Calculated properties

crystal; case; method; remark; O K-edge onset energy (σ = 0.25 Mb) [eV]; O K-edge XAS intensity-weighted average energy (IWAE, 528–548 eV) [eV]; O K-edge XAS peak position (1st of 4 peaks) [eV]; O K-edge absorption peak energy (2nd of 4 peaks) [eV]; E_peak (O K-edge absorption, peak 3 of 4) [eV]; energy position of peak 4 of 4 in the O K-edge X-ray absorption near-edge structure [eV]
amorphous InGaZnO4 of low density (4.75 g/cm³); "O atom (neighbours Ga at 1.83 Å (which has 4 O), Zn at 1.90 Å (3 O), In at 2.10 Å (5 O); 2.88 Å from the defect) at an O vacancy (charge +2; the missing O was bonded to 2 Ga and 1 Zn; nearest metals Ga at 2.5 Å, Ga at 2.9 Å, Zn at 3.0 Å, Ga at 3.6 Å and In at 3.8 Å), 1 eV broadening, energy scale calibrated to ZnO's measured peak"; r²SCAN with half a core hole; "such values missed their lab check; a learned potential made the glass"; 532.44; 538.83; 534.6; 539.3; 543.2; 546.7